Crystal  Symmetry  Functional  Remark  Highest Γ-point phonon frequency [cm⁻¹]
orthorhombic MnNi5  Cmmm, no. 65  PBEsol  without LO-TO splitting  292